We ran RPBE//rev-vdW-DF2 on RuCl4(ads) → RuCl3(ads) + Cl(ads) on Ru(0001) at a B precoverage of 23.6 nm⁻² (1.02 nm² cell) (remark: the layer has a lower arrangement that the search missed; the barrier may be far too high, as the path may not begin at the reactant's lowest pose; the layer rearranges into a higher form than its reference, and a lower one may exist; the search may have missed a lower arrangement of the layer) and found that its ETS − E(gas-phase reactant) is -2.44 eV and its change in transition-state energy from the clean surface, with both energies relative to the gas is 1.19 eV. When the N(CH3)2 dissociation step Mo((CH3)3CN)2(N(CH3)2)2* → Mo((CH3)3CN)2(N(CH3)2)* + N(CH3)2* on Mo(110), CO precoverage 9.1 nm⁻² (1.75 nm² cell) is calculated with RPBE//rev-vdW-DF2 (remark: any barrier to entering the layer is left out; the top lies below the separated reactants or products), the ETS − E(gas-phase reactant) is 1.80 eV. When the reaction Ir(cod)(Cp)* → Ir(cyclo[CCH2CH2CHCHCH2CH2CH])(Cp)* + H* on Ir(211) precovered with 1.6 (Cp) per nm² (1.82 nm² cell, cod: 1,5-cyclooctadiene) is calculated with optB88-vdW//rev-vdW-DF2 (remark: the same calculation in rev-vdW-DF2 missed its lab check on clean surfaces' barriers; the barrier may be far too high, as the path may not begin at the reactant's lowest pose; any barrier to entering the layer is left out), the ETS − E(gas-phase reactant) is -2.20 eV. When the reaction Rh(cod)(Cp)* → Rh(Cp)* + cod* on Rh(211) precovered with 11.2 H per nm² (1.78 nm² cell, cod: 1,5-cyclooctadiene) is calculated with optB88-vdW//rev-vdW-DF2 (remark: the same calculation in rev-vdW-DF2 missed its lab check on clean surfaces' barriers; DFT didn't follow the whole path), the ETS − E(gas-phase reactant) is -0.49 eV. We ran RPBE//rev-vdW-DF2 on SiH2(CH3)2(a) → SiH2CH3(a) + CH3(a) on the platinum (111) surface (remark: the path may rise further; it probably has a faster way to split; only an estimate, as no saddle converged; a reactant or product has no intact minimum; further bonds break past the saddle) and found that its ETS − E(gas-phase reactant) is 0.81 eV. When Si2H6* → SiH3SiH2* + H* over Si-terminated NiSi2(111) in the presence of 5.2 CH2CHCH2 per nm² (1.15 nm² cell) is calculated with r²SCAN+rVV10//rev-vdW-DF2 (remark: the same calculation in rev-vdW-DF2 missed its lab check on clean surfaces' barriers; the layer has a lower arrangement that the search missed; the surface itself rearranges; counts from the reactant's rearranged layer; the search may have missed a lower arrangement of the layer), the ETS − E(gas-phase reactant) is 1.11 eV and the change in transition-state energy from the clean surface, with both energies relative to the gas is 0.89 eV. When Cl transfer from adsorbed SiH3Cl to the surface, leaving adsorbed SiH3, on Si-terminated C54-TiSi2(111) already bearing 10.3 CH3 per square nanometer (1.36 nm² cell) is calculated with r²SCAN+rVV10//rev-vdW-DF2 (remark: the same calculation in rev-vdW-DF2 missed its lab check on clean surfaces' barriers; the layer has a lower arrangement that the search missed; the surface itself rearranges; counts from the reactant's rearranged layer; the top may be too high, as its layer is in a higher form than the reactant's; may include a further rebuilding of the surface; the barrier may be too low, as DFT didn't follow the whole path), the ETS − E(gas-phase reactant) is 2.11 eV. When the reaction Pt(CH3)3(Cp)* → Pt(cyclo[CCHCHCHCH])(CH3)3* + H* on Si-terminated PtSi(011) (axes b < a < c) precovered with 3.8 CH3 per nm² (1.58 nm² cell) is calculated with RPBE//rev-vdW-DF2, the ETS − E(gas-phase reactant) is 1.51 eV. We ran optB88-vdW//rev-vdW-DF2 on Cl loss from SiH3Cl* to form SiH3* and Cl* on the Si-terminated (112) facet of tetragonal-phase WSi2 already carrying 14.5 Si adatoms per nm² (1.24 nm² cell) (remark: the same calculation in rev-vdW-DF2 missed its lab check on clean surfaces' barriers; the search may have missed a lower arrangement of the layer) and found that its ETS − E(gas-phase reactant) is -0.05 eV and its change in transition-state energy from the clean surface, with both energies relative to the gas is 0.00 eV. When Cl loss from MoOCl4* to give MoOCl3* and Cl* on the Si-terminated (110) facet of Mo3Si already carrying 14.8 H adatoms per nm² (1.35 nm² cell) is calculated with r²SCAN+rVV10//rev-vdW-DF2 (remark: the same calculation in rev-vdW-DF2 missed its lab check on clean surfaces' barriers; the saddle has no imaginary mode on a rigid slab; the layer rearranges into a higher form than its reference, and a lower one may exist; any barrier to entering the layer is left out), the ETS − E(gas-phase reactant) is -3.42 eV. We ran rev-vdW-DF2 on the surface reaction AlCl3* → AlCl2* + Cl* over Al-terminated Al3Ti(110) with a preadsorbed Cl density of 10.0 per nm² (1.4 nm² cell) (remark: this method missed its lab check on clean surfaces' barriers; the layer has a lower arrangement that the search missed; the surface itself rearranges; the layer rearranges into a higher form than its reference, and a lower one may exist; may include a further rebuilding of the surface; only an estimate, as no saddle converged; a reactant or product has no intact minimum) and found that its ETS − E(gas-phase reactant) is 2.33 eV and its change in transition-state energy from the clean surface, with both energies relative to the gas is 4.15 eV. When the reaction Ru(acac)2(CO)2* → Ru(CH3C(O)CC(CH3)O)(acac)(CO)2* + H* on Al-terminated RuAl(100) precovered with 11.2 H per nm² (1.61 nm² cell, acac: acetylacetonate) is calculated with RPBE//rev-vdW-DF2 (remark: the barrier may be far too high, as the path may not begin at the reactant's lowest pose; any barrier to entering the layer is left out), the ETS − E(gas-phase reactant) is -0.35 eV. We ran r²SCAN+rVV10//rev-vdW-DF2 on the reaction Mo(CO)6* → Mo(CO)5* + CO* on Si-terminated tetragonal MoSi2(112) precovered with 4.8 H per nm² (1.65 nm² cell) (remark: the same calculation in rev-vdW-DF2 missed its lab check on clean surfaces' barriers; any barrier to entering the layer is left out) and found that its ETS − E(gas-phase reactant) is 0.23 eV.